Simulation summary

Within GGA-PBEsol, B$_8$CaNb$_2$Sr (Immm) is found to have an average volume per atom of 11 A^3/atom. Within PET-OMAD-S (machine-learned potential), Al$_3$BaZn$_2$ (P6/mmm) is found to have an average volume per atom of 20 A^3/atom.